r2SCAN meta-GGA predicts that HfCoNi3Ga3 (I212121) has a mean distance from Ni to its 14 nearest neighbours of 2.720 Å.